HSE06 + spin-orbit coupling run on Ta3InO9 in P21/m, No. 11, valence-band holes finished: max. power factor/τ (T = 300 K) = 22 ×10¹⁰ W/(m K² s), max. power factor/τ (T = 600 K) = 30 ×10¹⁰ W/(m K² s), max. power factor/τ (T = 900 K) = 30 ×10¹⁰ W/(m K² s)
r²SCAN + spin-orbit coupling run on ScNH3Cl3 in P-1, No. 2, conduction electrons (remark: The electrons are so heavy that they may hop rather than move in bands, which the calculation assumes) finished: max. power factor/τ (T = 300 K) = 5.7 ×10¹⁰ W/(m K² s), max. power factor/τ (T = 600 K) = 5.5 ×10¹⁰ W/(m K² s), max. power factor/τ (T = 900 K) = 5.5 ×10¹⁰ W/(m K² s)